Calculated properties

We ran DFT-r2SCAN on Y2AlSn in Amm2 and found that its average net Bader charge per Y atom is 1.52 e, its average net Bader charge per Al atom is -0.85 e and its average net Bader charge per Sn atom is -2.19 e.

When C9H7Mo2N7O6 in P-1, No. 2 is calculated with r2SCAN+rVV10, the molybdenum 4d occupation number per atom is 3.4, the molybdenum 4d band centre (filled states only, valence band top at zero) is -4.78 eV, the carbon 2p occupation number per atom is 2.7, the carbon 2p band centre (filled states only, valence band top at zero) is -4.93 eV, the oxygen 2p occupation number per atom is 4.7 and the oxygen 2p band centre (filled states only, valence band top at zero) is -3.23 eV.